{"formula": "a-In–Ga–Zn–O with cation ratio In:Ga:Zn = 4:2:3", "case": "Ga atom (bonded to 5 O; 2.98 Å from the defect) at an O vacancy holding two H (charge 0; as two H on metals; the missing O was bonded to 3 In; nearest metals In at 2.0 Å, In at 2.2 Å, In at 2.3 Å, Ga at 3.0 Å and Zn at 3.1 Å)", "xc": "LAK on r²SCAN geometries", "remark": "such values missed their lab check; a learned potential made the glass", "⁷¹Ga quadrupole coupling constant (C_Q) [MHz]": 14.5}
{"formula": "a-In–Ga–Zn–O with cation ratio In:Ga:Zn = 3:1:1", "case": "Ga atom (bonded to 5 O; 3.28 Å from the defect) at an O vacancy holding one H (charge +1; as H on metal; the missing O was bonded to 3 In; nearest metals In at 2.1 Å, In at 2.1 Å, In at 2.1 Å, Ga at 3.5 Å and In at 3.8 Å)", "xc": "HSE06 on r²SCAN geometries", "remark": "such values missed their lab check; a learned potential made the glass", "⁷¹Ga quadrupole coupling constant (C_Q) [MHz]": 16.7}